Compound, Space group, System, Method, net magnetic moment μ [μ_B/atom]
orthorhombic TaWV2S8, "Pmm2, orthorhombic", "(010) biaxial strain, ε = +0.8%", TM, 0.2